Within r²SCAN on r²SCAN+rVV10 geometries, one HF molecule in Si₄₄N₆₂H₂₆ supercell representing amorphous SiN:H with 20 at% H (passing through a ring of 8 Si and 8 N at one periodic cell's bottleneck, centred 1.42 Å from the nearest atom of the undisturbed structure, closest contact 1.31 Å between H of the gas and N of the glass) (remark: not checked against measurements; the glass is a bond-switching model; for the intact gas, which may also react with the glass; one of the path's saddles is unconfirmed, so the barrier may be too low) is found to have an activation energy for permeation, from the gas phase to the top of the easiest path through the glass of 0.35 eV and a migration barrier from the lowest-energy site to the highest saddle point on the most favorable path through the glass of 0.97 eV.

One N2 molecule in amorphous SiOCN with 11% H (modelled as Si40O40N18C10H14) (at one cell's bottleneck, in a ring of 7 Si, 2 N and 5 O atoms, centred 1.76 Å from the nearest atom of the undisturbed glass, closest contact N to O 2.38 Å) was studied in PBE0-D3(BJ) on r²SCAN+rVV10 geometries (remark: not checked against measurements; the glass is a bond-switching model; for the intact gas, which may also react with the glass), where its activation energy for permeation, from the gas phase to the top of the easiest path through the glass equals 2.13 eV and its migration barrier from the lowest-energy site to the highest saddle point on the most favorable path through the glass equals 2.46 eV.

One Xe atom in organosilicate glass (SiCOH) with 25% of its bridges as Si-CH₂-Si (Si₃₂C₁₆O₄₈H₃₂ model) (at the bottleneck window of one cell, a ring made up of 12 Si, 3 C and 9 O, centered 1.57 Å from the nearest atom of the guest-free glass, shortest contact r(Xe···H) = 2.62 Å) was studied in rev-vdW-DF2 on r²SCAN+rVV10 geometries (remark: not checked against measurements; the glass is a bond-switching model), where its activation energy for permeation, from the gas phase to the top of the easiest path through the glass equals 0.91 eV and its migration barrier from the lowest-energy site to the highest saddle point on the most favorable path through the glass equals 1.30 eV.

One Cl2 molecule in Si₂₇C₁₈O₄₅H₅₄ supercell representing low-k OSG (SiCOH) with 2 terminal methyls per 3 Si was studied in rev-vdW-DF2 on r²SCAN+rVV10 geometries (remark: not checked against measurements; the glass is a bond-switching model; for the intact gas, which may also react with the glass; in some cells a lower path may be missing, or the top is approximate, as no saddle converged, or what the saddle joins is unconfirmed), where its median of ETS − E_gas for permeation over 5 cells (TS: highest point of the easiest path through the glass, gas: free-gas reference state) equals 0.42 eV and its median of ETS − E_min for diffusion over 5 cells (TS: highest point of the easiest path through the glass, min: lowest-energy site) equals 0.84 eV.

Within rev-vdW-DF2 on r²SCAN+rVV10 geometries, one Cl2 molecule in low-k organosilicate glass (SiCOH) with a 1:3 CH3:Si ratio (Si₃₀C₁₀O₅₅H₃₀ supercell) (remark: not checked against measurements; the glass is a bond-switching model; in some cells a lower path may be missing, or the top is approximate, as no saddle converged) is found to have a median of ETS − E_gas for permeation over 5 cells (TS: highest point of the easiest path through the glass, gas: free-gas reference state) of 0.52 eV and a median of ETS − E_min for diffusion over 5 cells (TS: highest point of the easiest path through the glass, min: lowest-energy site) of 1.05 eV.

One CO molecule in Si₃₆N₂₂C₂₈H₅₄ model of a-SiCN:H at 39 at% H (diffusion bottleneck in a single cell, its center 2 Å from the closest atom of the guest-free glass, closest contact d(C–H) = 2.14 Å) was studied in r²SCAN on r²SCAN+rVV10 geometries (remark: not checked against measurements; the glass is a bond-switching model; for the intact gas, which may also react with the glass), where its activation energy for permeation, from the gas phase to the top of the easiest path through the glass equals 0.57 eV and its migration barrier from the lowest-energy site to the highest saddle point on the most favorable path through the glass equals 0.54 eV.

One triplet O2 molecule in vitreous SiO₂ (at the bottleneck of one simulation cell, in a ring of 7 Si and 7 O, centered 2.25 Å from the nearest atom of the unperturbed glass, shortest O–O contact 2.52 Å) was studied in rev-vdW-DF2 on r²SCAN+rVV10 geometries (remark: not checked against measurements; a learned potential made the glass; the search can miss sites where the gas takes an electron or reacts), where its activation energy for permeation, from the gas phase to the top of the easiest path through the glass equals 0.59 eV and its migration barrier from the lowest-energy site to the highest saddle point on the most favorable path through the glass equals 0.81 eV.

One N2 molecule in vitreous Ta₂O₅ (passing through a ring of 6 Ta and 6 O at one periodic cell's bottleneck, centred 1.48 Å from the nearest atom of the undisturbed structure, closest contact 2.38 Å between N of the gas and O of the glass) was studied in PBE0-D3(BJ) on r²SCAN+rVV10 geometries (remark: not checked against measurements; a learned potential made the glass; bonds of the glass change; a lower path may be missing), where its activation energy for permeation, from the gas phase to the top of the easiest path through the glass equals 2.70 eV and its migration barrier from the lowest-energy site to the highest saddle point on the most favorable path through the glass equals 2.48 eV.

One H2 molecule in amorphous SiOₓ with x = 1.5 (modelled as Si44O66) (at one cell's bottleneck, in a ring of 8 Si and 6 O atoms, centred 2.05 Å from the nearest atom of the undisturbed glass, closest contact H to O 2.05 Å) was studied in rev-vdW-DF2 on r²SCAN+rVV10 geometries (remark: not checked against measurements; the glass is a bond-switching model), where its activation energy for permeation, from the gas phase to the top of the easiest path through the glass equals 0.58 eV and its migration barrier from the lowest-energy site to the highest saddle point on the most favorable path through the glass equals 0.72 eV.

Within PBE0-D3(BJ) on r²SCAN+rVV10 geometries, one HF molecule in amorphous SiO2 with one OH group to six Si (modelled as Si36O75H6) (at one cell's bottleneck, in a ring of 9 Si and 9 O atoms, centred 2.14 Å from the nearest atom of the undisturbed glass, closest contact H to O 1.54 Å) (remark: not checked against measurements; the glass is a bond-switching model) is found to have an activation energy for permeation, from the gas phase to the top of the easiest path through the glass of 0.42 eV and a migration barrier from the lowest-energy site to the highest saddle point on the most favorable path through the glass of 0.89 eV.

One CO molecule in amorphous phosphosilicate with a 1:8 phosphorus-to-silicon atom ratio (represented by Si₃₂P₄O₇₄) (closest guest–host pair C···O at 2.46 Å, in one cell's bottleneck, bounded by a ring of 9 Si, 1 P and 10 O and centred 2.22 Å from the nearest atom of the glass without the guest) was studied in rev-vdW-DF2 on r²SCAN+rVV10 geometries (remark: not checked against measurements; the glass is a bond-switching model), where its activation energy for permeation, from the gas phase to the top of the easiest path through the glass equals 0.96 eV and its migration barrier from the lowest-energy site to the highest saddle point on the most favorable path through the glass equals 1.31 eV.

One N2 molecule in vitreous Si₄O₅N₂ (guest in the ring of 6 Si, 1 N and 5 O forming one cell's bottleneck, centered 1.98 Å from the nearest atom of the guest-free glass, with a closest N–O contact of 2.49 Å) was studied in rev-vdW-DF2 on r²SCAN+rVV10 geometries (remark: not checked against measurements; a learned potential made the glass), where its activation energy for permeation, from the gas phase to the top of the easiest path through the glass equals 1.75 eV and its migration barrier from the lowest-energy site to the highest saddle point on the most favorable path through the glass equals 1.99 eV.

One Xe atom in fluorosilicate glass (SiOF) with 7 atomic percent fluorine (model composition Si₃₆F₈O₆₈) (diffusion bottleneck in one simulation cell, ring of 11 Si + 11 O, center 1.55 Å from the nearest unperturbed host atom, closest contact d(Xe–F) = 2.80 Å) was studied in r²SCAN+rVV10 (remark: not checked against measurements; the glass is a bond-switching model), where its activation energy for permeation, from the gas phase to the top of the easiest path through the glass equals 2.12 eV, its migration barrier from the lowest-energy site to the highest saddle point on the most favorable path through the glass equals 2.39 eV and its zero-point contribution to the permeation barrier equals 0.01 eV.

Within rev-vdW-DF2 on r²SCAN+rVV10 geometries, one Cl2 molecule in Si₄₂C₁₀O₆₄ model of amorphous silicon oxycarbide containing 9 at.% carbon and no hydrogen (closest guest–host pair Cl···O at 2.62 Å, in one cell's bottleneck, bounded by a ring of 10 Si, 1 C and 9 O and centred 2.39 Å from the nearest atom of the glass without the guest) (remark: not checked against measurements; the glass is a bond-switching model; for the intact gas, which may also react with the glass) is found to have an activation energy for permeation, from the gas phase to the top of the easiest path through the glass of 1.07 eV and a migration barrier from the lowest-energy site to the highest saddle point on the most favorable path through the glass of 1.71 eV.

One HF molecule in methylated silica glass (SiCOH) with equal numbers of methyl groups and Si atoms (simulation cell Si₂₂C₂₂O₃₃H₆₆) (diffusion bottleneck in a single cell, its center 1.32 Å from the closest atom of the guest-free glass, closest contact d(H–O) = 1.54 Å) was studied in r²SCAN+rVV10 (remark: not checked against measurements; the glass is a bond-switching model; a lower path may be missing), where its activation energy for permeation, from the gas phase to the top of the easiest path through the glass equals -0.18 eV, its migration barrier from the lowest-energy site to the highest saddle point on the most favorable path through the glass equals 0.39 eV and its zero-point contribution to the permeation barrier equals 0.08 eV.

Within r²SCAN on r²SCAN+rVV10 geometries, one NO molecule in hydrogen-containing amorphous carbon (36 at.% H, cell formula C₉₆H₅₄) (bottleneck site of one cell, centred 1.29 Å from the nearest atom of the original gas-free glass, encircled by 21 C ring atoms, nearest contact oxygen to hydrogen at 2.07 Å) (remark: not checked against measurements; the glass is a bond-switching model; the search can miss sites where the gas takes an electron or reacts) is found to have an activation energy for permeation, from the gas phase to the top of the easiest path through the glass of 1.18 eV and a migration barrier from the lowest-energy site to the highest saddle point on the most favorable path through the glass of 1.34 eV.

Within PBE0-D3(BJ) on r²SCAN+rVV10 geometries, one H2 molecule in vitreous Si₃N₄ (bottleneck in one glass cell, ring composition 4 Si + 4 N, center-to-nearest-atom distance 1.8 Å in the unperturbed host, shortest contact r(H···Si) = 1.87 Å) (remark: not checked against measurements; a learned potential made the glass; for the intact gas, which may also react with the glass) is found to have an activation energy for permeation, from the gas phase to the top of the easiest path through the glass of 2.95 eV and a migration barrier from the lowest-energy site to the highest saddle point on the most favorable path through the glass of 2.88 eV.

One H2 molecule in vitreous ZrO₂ (passing through a ring of 4 Zr and 4 O at one periodic cell's bottleneck, centred 1.55 Å from the nearest atom of the undisturbed structure, closest contact 1.33 Å between H of the gas and O of the glass) was studied in rev-vdW-DF2 on r²SCAN+rVV10 geometries (remark: not checked against measurements; a learned potential made the glass; for the intact gas, which may also react with the glass), where its activation energy for permeation, from the gas phase to the top of the easiest path through the glass equals 1.68 eV and its migration barrier from the lowest-energy site to the highest saddle point on the most favorable path through the glass equals 1.58 eV.

Within PBE0-D3(BJ) on r²SCAN+rVV10 geometries, one CO molecule in borophosphosilicate glass with three B and two P to 14 Si (modelled as Si28B6P4O75) (remark: not checked against measurements; the glass is a bond-switching model; in some cells what the saddle joins is unconfirmed, or the top is approximate, as no saddle converged) is found to have a median of ETS − E_gas for permeation over 5 cells (TS: highest point of the easiest path through the glass, gas: free-gas reference state) of 0.80 eV and a median of ETS − E_min for diffusion over 5 cells (TS: highest point of the easiest path through the glass, min: lowest-energy site) of 1.03 eV.

One NH3 molecule in amorphous sp²-bonded BN (at one cell's bottleneck, in a ring of 9 B and 9 N atoms, centred 2.48 Å from the nearest atom of the undisturbed glass, closest contact H to N 1.96 Å) was studied in rev-vdW-DF2 on r²SCAN+rVV10 geometries (remark: not checked against measurements; the glass is a bond-switching model; for the intact gas, which may also react with the glass; the barrier is only a lower bound for its path; one of the path's saddles is unconfirmed, so the barrier may be too low; a lower path may be missing), where its activation energy for permeation, from the gas phase to the top of the easiest path through the glass equals 0.51 eV.

One H2O molecule in Si₄₆N₃₂C₂₆H₂₈ model of a-SiCN:H at 21 at% H was studied in r²SCAN+rVV10 (remark: not checked against measurements; the glass is a bond-switching model; for the intact gas, which may also react with the glass; may be too low, as a cell with no path isn't counted; in some cells a lower path may be missing), where its median of ETS − E_gas for permeation over 4 cells (TS: highest point of the easiest path through the glass, gas: free-gas reference state) equals 0.95 eV, its zero-point-corrected permeation barrier (maximum along the most favorable pathway through the glass, referenced to the isolated gas-phase species, median of 4 simulation cells) equals 1.05 eV, its median of ETS − E_min for diffusion over 4 cells (TS: highest point of the easiest path through the glass, min: lowest-energy site) equals 1.69 eV and its median ZPE-corrected diffusion barrier over 4 cells, from the most stable site to the highest point of the easiest path through the amorphous network equals 1.70 eV.

Within r²SCAN+rVV10, one H2 molecule in a-SiBCN (8 at.% H, Si₂₈B₂₄N₅₄C₈H₁₀ supercell) (remark: not checked against measurements; the glass is a bond-switching model; for the intact gas, which may also react with the glass) is found to have a median of ETS − E_gas for permeation over 5 cells (TS: highest point of the easiest path through the glass, gas: free-gas reference state) of 0.36 eV, a zero-point-corrected permeation barrier (maximum along the most favorable pathway through the glass, referenced to the isolated gas-phase species, median of 5 simulation cells) of 0.48 eV, a median of ETS − E_min for diffusion over 5 cells (TS: highest point of the easiest path through the glass, min: lowest-energy site) of 0.52 eV and a median ZPE-corrected diffusion barrier over 5 cells, from the most stable site to the highest point of the easiest path through the amorphous network of 0.57 eV.

One H2 molecule in a-Si:H with 10 at.% H (H₁₂Si₁₀₈ model) (at the bottleneck of one cell, 15-membered Si ring, centered 1.4 Å from the nearest atom of the unperturbed glass, shortest contact H–H 1.62 Å) was studied in rev-vdW-DF2 on r²SCAN+rVV10 geometries (remark: not checked against measurements; a learned potential made the glass; for the intact gas, which may also react with the glass), where its activation energy for permeation, from the gas phase to the top of the easiest path through the glass equals 0.84 eV and its migration barrier from the lowest-energy site to the highest saddle point on the most favorable path through the glass equals 0.85 eV.